Computed values

MnNiCu2 (1 0 0) (I-4m2), slab thickness = 5.4 Å
functional: r²SCAN+rVV10
remark: doubtful: it includes the strain energy of another functional's geometry
E_surf: 2.21 J/m^2

W2B (I4/mcm), Ga substituting for B, 1 in 8
functional: r2SCAN
lattice parameter a: 5.634 Å
c-axis length: 4.775 Å
average distance from the dopant site to its 10 nearest neighbors: 2.480 Å
lattice volume change on a per-atom basis: 2.996 %

TiGe (0 0 1) (Cmcm), slab thickness = 16.5 Å
functional: r2SCAN
density of electronic states g(E) within roughly 0.2 eV on either side of the Fermi level: 0.507 states/eV per atom

Ca3InN3 (0001) (P63/m), slab thickness = 10.0 Å
functional: PET-MAD-S 1.6 (machine-learned potential)
E_surf: 0.62 J/m^2

CuRh5Al9 (R3)
functional: r2SCAN
density of electronic states g(E) within roughly 0.4 eV on either side of the Fermi level: 0.412 states/eV per atom
energy relative to the composition-weighted average of Cu2Al3 and Rh2Al3 in their P-3m1 forms: -42.42 meV per atom

Pb5Sn2Se6Te (P1), neutral vacancy on the Se sublattice (V_Se) (site 6 of 6), 28-atom supercell
functional: PBEsol
calculated energy gap between occupied and unoccupied states: 0.000 eV

MgPb2S3 (11-20) (P-3m1), slab thickness = 12.0 Å
functional: HSE06
average nearest-neighbour interatomic distance: 2.604 Å
extent of the slab's atomic coordinates along the surface normal: 11.09 Å
minimum nearest-neighbour distance: 2.439 Å

Cs2SnCl4Br2 (I4/mmm)
functional: r²SCAN+SOC
remark: doubtful: it includes the strain energy of another functional's geometry
ΔHf: -1.72 eV atom⁻¹